With MACE-MPA-0 (machine-learned potential), we obtain for Cu8Co (I4/mmm, No. 139) an elastic constant C44 of 86.21 GPa, a highest zone-centre vibration of the computed cell of 208.7 cm⁻¹, a Poisson's ratio (Hill average) of 0.332, a longitudinal speed of sound in a polycrystal of 4.793 km/s, a transverse speed of sound in a polycrystal of 2.404 km/s and an elastic Debye temperature of 351.4 K. Calculations on Sn2GaMgBa (I-4m2, No. 119) with PET-OMAD-S (machine-learned potential) yield an elastic constant C44 of 5.74 GPa, a Poisson's ratio (Hill average) of 0.418, a longitudinal speed of sound in a polycrystal of 2.864 km/s, a transverse speed of sound in a polycrystal of 1.073 km/s and an elastic Debye temperature of 119.6 K. Calculations on MnAgZn (P4/nmm) with PET-OMat-S (machine-learned potential) yield an elastic constant C44 of 58.50 GPa, a Poisson's ratio (Hill average) of 0.321, a longitudinal speed of sound in a polycrystal of 4.333 km/s, a transverse speed of sound in a polycrystal of 2.226 km/s and an elastic Debye temperature of 302.9 K. Calculations on SnInAg3AuNi6 (P3m1, No. 156) with PET-OMat-S (machine-learned potential) yield an elastic constant C44 of 28.89 GPa, a highest zone-centre vibration of the computed cell of 280.3 cm⁻¹, an energy of mixing from Ni6AuAg3In2 and Ni6AuAg3Sn2 in the P3m1 structure of 0.642 meV/atom, a Poisson's ratio (Hill average) of 0.353, a longitudinal speed of sound in a polycrystal of 4.118 km/s and a transverse speed of sound in a polycrystal of 1.963 km/s. With DFT (PBEsol), we obtain for AlCuTe2 (P3m1, No. 156) an elastic constant C44 of 15.84 GPa, a Poisson's ratio (Hill average) of 0.347, a longitudinal speed of sound in a polycrystal of 3.873 km/s, a transverse speed of sound in a polycrystal of 1.876 km/s and an elastic Debye temperature of 209.3 K. In the lab, AlCuTe2 (chalcopyrite, I-42d) shows a Debye temperature of 303 K. With PET-OMat-S (machine-learned potential), we obtain for Al4GaFe15 (P4/mmm, No. 123) an elastic constant C44 of 115.3 GPa and a Poisson's ratio (Hill average) of 0.316. Calculations on Pb2SnNiSr (I4mm, No. 107) with PET-OMat-S (machine-learned potential) yield an elastic constant C44 of 7.27 GPa, a highest zone-centre vibration of the computed cell of 203.6 cm⁻¹, an energy of mixing from SrNiPb3 and SrNiSn3 in the I4mm structure of 11.68 meV/atom, a Poisson's ratio (Hill average) of 0.373, a longitudinal speed of sound in a polycrystal of 2.793 km/s and a transverse speed of sound in a polycrystal of 1.258 km/s. With PET-MAD-S 1.6+D3(BJ) (machine-learned potential), we obtain for TiSi2C3 (P3m1) an elastic constant C44 of 78.29 GPa and a Poisson's ratio (Hill average) of 0.246. Calculations on NbZr2HfN4 (R-3m, No. 166) with PET-OMat-S (machine-learned potential) yield an elastic constant C44 of 170.4 GPa, a Poisson's ratio (Hill average) of 0.286, a longitudinal speed of sound in a polycrystal of 6.816 km/s, a transverse speed of sound in a polycrystal of 3.731 km/s and an elastic Debye temperature of 545.2 K. Calculations on Ga3PtMg3Ge2 (P-62m, No. 189) with PET-OMat-S (machine-learned potential) yield an elastic constant C44 of 20.53 GPa and a Poisson's ratio (Hill average) of 0.349. With MACE-MPA-0 (machine-learned potential), we obtain for PdRuTi4 (P4/mmm, No. 123) an elastic constant C44 of 70.90 GPa, a Poisson's ratio (Hill average) of 0.330, a longitudinal speed of sound in a polycrystal of 5.999 km/s, a transverse speed of sound in a polycrystal of 3.024 km/s and an elastic Debye temperature of 403.6 K. With PET-MAD-S 1.6 (machine-learned potential), we obtain for MgCd2S2Te (P3m1) an elastic constant C44 of 14.85 GPa, a Poisson's ratio (Hill average) of 0.350, a longitudinal speed of sound in a polycrystal of 4.046 km/s, a transverse speed of sound in a polycrystal of 1.942 km/s and an elastic Debye temperature of 215.2 K. With DFT (PBEsol), we obtain for Ga2CuInO4 (P-6m2, No. 187) an elastic constant C44 of 36.28 GPa, a Poisson's ratio (Hill average) of 0.311, a longitudinal speed of sound in a polycrystal of 5.952 km/s, a transverse speed of sound in a polycrystal of 3.115 km/s and an elastic Debye temperature of 455.4 K. With PET-OMAD-S (machine-learned potential), we obtain for TiSc4N5 (I4/mmm, No. 139) an elastic constant C44 of 171.3 GPa, a Poisson's ratio (Hill average) of 0.179, a longitudinal speed of sound in a polycrystal of 9.813 km/s, a transverse speed of sound in a polycrystal of 6.137 km/s and an elastic Debye temperature of 913.3 K. With SevenNet-0 (machine-learned potential), we obtain for Al6IrCa (P4/mmm, No. 123) an elastic constant C44 of 20.55 GPa, a highest zone-centre vibration of the computed cell of 390.7 cm⁻¹, a Poisson's ratio (Hill average) of 0.383, a longitudinal speed of sound in a polycrystal of 5.173 km/s, a transverse speed of sound in a polycrystal of 2.251 km/s and an elastic Debye temperature of 281.0 K. With MACE-MPA-0 (machine-learned potential), we obtain for La3PdGa3Ge2 (P-62m) an elastic constant C44 of 49.54 GPa and a Poisson's ratio (Hill average) of 0.332. With SevenNet-l3i5 (machine-learned potential), we obtain for Co2NbMg (P4/mmm, No. 123) an elastic constant C44 of 45.87 GPa, a Poisson's ratio (Hill average) of 0.408, a longitudinal speed of sound in a polycrystal of 4.620 km/s, a transverse speed of sound in a polycrystal of 1.824 km/s and an elastic Debye temperature of 252.3 K. Calculations on GaCoIrSc (F-43m, No. 216) with DFT (PBEsol) yield an elastic constant C44 of 101.5 GPa, a Poisson's ratio (Hill average) of 0.299, a longitudinal speed of sound in a polycrystal of 5.280 km/s, a transverse speed of sound in a polycrystal of 2.825 km/s and an elastic Debye temperature of 390.7 K. With PET-OMat-S (machine-learned potential), we obtain for Ta4WMn5 (P4/mmm) an elastic constant C44 of 89.61 GPa, a Poisson's ratio (Hill average) of 0.302, a longitudinal speed of sound in a polycrystal of 5.196 km/s, a transverse speed of sound in a polycrystal of 2.765 km/s and an elastic Debye temperature of 380.2 K. With MACE-MPA-0 (machine-learned potential), we obtain for BiSnAu (R3, No. 146) an elastic constant C44 of 12.46 GPa, a highest zone-centre vibration of the computed cell of 120.9 cm⁻¹, a Poisson's ratio (Hill average) of 0.418, a longitudinal speed of sound in a polycrystal of 2.267 km/s, a transverse speed of sound in a polycrystal of 0.853 km/s and an elastic Debye temperature of 95.14 K. Calculations on CuCo5Ti4 (P4/mmm, No. 123) with PET-OMat-S (machine-learned potential) yield an elastic constant C44 of 71.53 GPa and a Poisson's ratio (Hill average) of 0.324. Calculations on Nb5WMo4 (P4/mmm) with PET-OMAD-S (machine-learned potential) yield an elastic constant C44 of 44.81 GPa, a Poisson's ratio (Hill average) of 0.370, a longitudinal speed of sound in a polycrystal of 5.187 km/s, a transverse speed of sound in a polycrystal of 2.357 km/s and an elastic Debye temperature of 311.7 K. Calculations on AuRhFe2 (I4/mmm, No. 139) with PET-OMat-S (machine-learned potential) yield an elastic constant C44 of 93.71 GPa, a Poisson's ratio (Hill average) of 0.279, a longitudinal speed of sound in a polycrystal of 4.550 km/s, a transverse speed of sound in a polycrystal of 2.519 km/s and an elastic Debye temperature of 346.0 K. With PET-OMat-S+D3(BJ) (machine-learned potential), we obtain for ZnAg2Br4 (P-42m, No. 111) an elastic constant C44 of 7.16 GPa, a highest zone-centre vibration of the computed cell of 206.8 cm⁻¹, a Poisson's ratio (Hill average) of 0.399, a longitudinal speed of sound in a polycrystal of 2.201 km/s, a transverse speed of sound in a polycrystal of 0.903 km/s and an elastic Debye temperature of 98.88 K.